B4 Cs2 S9 Si1 (C2) by r2SCAN+rVV10 => Cs 5p PDOS per atom integrated over occupied states 6.0, Cs 5p-band center vs. VBM (occupied states) -7.84 eV, Si 3p PDOS per atom integrated over occupied states 2.2, B 2p PDOS per atom integrated over occupied states 2.3, S 3p PDOS per atom integrated over occupied states 4.5, S 3p-band center vs. VBM (occupied states) -2.75 eV
Mg3Ir4Ga4 (Immm) by DFT (r2SCAN) => Ir 5d PDOS per atom integrated over occupied states 8.4, band center ε_5d − E$_{F}$ of occupied Ir states -2.52 eV, Ga 4s PDOS per atom integrated over occupied states 1.2, band center ε_4s − E$_{F}$ of occupied Ga states -6.56 eV, Ga 4p PDOS per atom integrated over occupied states 2.2, band center ε_4p − E$_{F}$ of occupied Ga states -3.93 eV
Ti4ZnGa11 (P4mm) by DFT (r2SCAN) => Ti 3d PDOS per atom integrated over occupied states 3.1, band center ε_3d − E$_{F}$ of occupied Ti states -1.89 eV, Zn 3d PDOS per atom integrated over occupied states 9.9, band center ε_3d − E$_{F}$ of occupied Zn states -7.70 eV, Ga 4s PDOS per atom integrated over occupied states 1.1, band center ε_4s − E$_{F}$ of occupied Ga states -6.76 eV
YNiIr2Si2 (Imma) by DFT (r2SCAN) => Si 3p PDOS per atom integrated over occupied states 2.9, band center ε_3p − E$_{F}$ of occupied Si states -5.03 eV